Computed values

Mg₂Cd₂HgTe₅ (No. 160) by r2SCAN meta-GGA → hole mass (harmonic mean over directions) 0.233 m_e
Ag₂InGaSSe₃ (No. 1) by r2SCAN+rVV10 → hole mass (harmonic mean over directions) 0.301 m_e, energy of mixing from Ag2In2SSe3 and Ag2Ga2SSe3 in the C2 structure 0.591 meV/atom
FrCsIn₂S₄ (No. 5) by r2SCAN meta-GGA → hole mass (harmonic mean over directions) 1.575 m_e, highest zone-centre vibration of the computed cell 342.8 cm⁻¹, energy of mixing from FrInS2 and CsInS2 in the C2/c structure 0.835 meV/atom
Ga₂AlP₂As (No. 119) by r2SCAN meta-GGA → hole mass (harmonic mean over directions) 0.249 m_e
CaHgI₂ (No. 166) by DFT (PBEsol) → hole mass (harmonic mean over directions) 0.535 m_e, shear modulus (Hill average) 5.06 GPa, Young's modulus (Hill average) 12.58 GPa, elastic constant C11 20.66 GPa, elastic constant C12 5.15 GPa
ScGaAl2N4 (Cmmm) by TM → hole mass (harmonic mean over directions) 0.595 m_e
Na₂AcYTe₂S₂ (No. 10) by rVV10 (remark: doubtful) → hole mass (harmonic mean over directions) 0.537 m_e
rock-salt CsF (Fm-3m), +0.8% uniaxial strain along [001] by DFT (PBEsol) (remark: doubtful) → hole mass (harmonic mean over directions) 1.815 m_e
Al₅As₃O₃ (No. 25) by r2SCAN meta-GGA → hole mass (harmonic mean over directions) 0.289 m_e
Pb₂Cd₂S₃Se (No. 166) by TASK → hole mass (harmonic mean over directions) 0.533 m_e
RbLi2AsBr6 (R-3) by DFT (PBEsol) → hole mass (harmonic mean over directions) 2.140 m_e, shear modulus (Hill average) 7.24 GPa, Young's modulus (Hill average) 18.42 GPa, elastic constant C11 31.62 GPa, elastic constant C12 9.38 GPa
Pb2ZrTiO6 (Pm) by DFT (PBEsol) (remark: doubtful) → hole mass (harmonic mean over directions) 4.015 m_e